Computed values

Formula, Space group, Functional, Reflectance trough wavelength [nm], Reflectance at the dip [%]
BaScGe, "P4/nmm, No. 129", r²SCAN, 420, 39